Simulation summary

intermetallic TaV$_2$Ni [Ama2, orthorhombic] | optB88-vdW | density of states within about 0.4 eV of the Fermi level 1.280 states/eV per atom
indium orthoarsenate (InAsO$_4$) [Cmcm, orthorhombic], lead incorporated on the indium sublattice, sublattice concentration 1/8 | HSE06 | calculated widest gap near the Fermi level 1.220 eV | calculated gap between filled and empty levels 0.753 eV | net spin moment of the cell 1 μB | largest spin moment on one atom 0.220 μB
Sc$_2$S$_2$Se (100) surface [Immm, orthorhombic], 11.1 Å thick film | rev-vdW-DF2 (remark: doubtful: it includes the strain energy of another functional's geometry) | surface energy 1.1 J/m2
intermetallic HfCo$_2$ [Fd-3m, cubic], neutral cobalt-on-hafnium antisite defect, Hf-rich limit, 24-atom supercell | r²SCAN (remark: doubtful: the cells may differ in a second way, such as a distortion that only some of them made, so their differences needn't come from the stated change) | defect formation energy -1.4 eV
intermetallic Au$_3$InGaSn [P2$_1$/m, monoclinic], neutral tin-on-gallium antisite defect, 24-site supercell | HSE06 | density of states within about 0.4 eV of the Fermi level 0.296 states/eV per atom
InSb$_2$Se (010) surface [P-1, triclinic], 7.0 Å thick film | MS-PBEl | calculated band gap 1.1 eV
NaCaClBr2 [Cmcm], (100) surface, 8.2 Å film | PET-OMat-S (machine-learned potential) | surface energy 0.3 J/m2
intermetallic Mg$_4$RhCu (100) surface [I422, tetragonal], 9.5 Å thick film | WC | work function 3.0 eV
Ca$_2$Y$_4$Au$_4$ZnAgIn$_6$ [Imm2, orthorhombic] | GGA-PBEsol | energy of formation -0.7 eV/atom
BaGaTaO$_5$ (barium gallium tantalum oxide) [C2/c, monoclinic], lead incorporated on the gallium sublattice, sublattice concentration 1/4 | BEEF-vdW | net spin moment of the cell 0.999 μB | largest spin moment on one atom 0.175 μB
BaAuGe (barium gold germanide) [P2$_1$3, cubic], antimony incorporated on the germanium sublattice, sublattice concentration 1/8 | r2SCAN+SOC (remark: doubtful: it includes the strain energy of another functional's geometry) | substitution energy -0.4 eV
Hf$_4$TiVN$_4$ (hafnium titanium vanadium nitride) [Cm, monoclinic] | PBEsol+DMFT | calculated band gap 0.0 eV
Cd4Hg3Te7 [P1], neutral Cd-on-Hg antisite (site 3 of 3), 28-atom cell, from the pure elements | GGA-PBEsol | defect formation energy -0.5 eV
HfTi4Se8Te2 [P-3m1], Al substituting for Ti (site 1 of 2), 1 in 12 | r2SCAN+rVV10 | substitution energy 1.9 eV
intermetallic Ti$_2$Ag [I4/mmm, tetragonal] | vdW-DF-cx | density of states within about 0.4 eV of the Fermi level 0.817 states/eV per atom
trihafnium tetranitride (Hf$_3$N$_4$) [R-3m, rhombohedral], (11-20) slab, 8.5 Å thick film | TASK | calculated band gap 2.0 eV; vs experiment: bulk Hf3N4 (cubic Th3P4 type, I-43d): band gap = 1.8 eV (nearly direct; spectroscopy combined with theory, soft X-ray spectroscopy)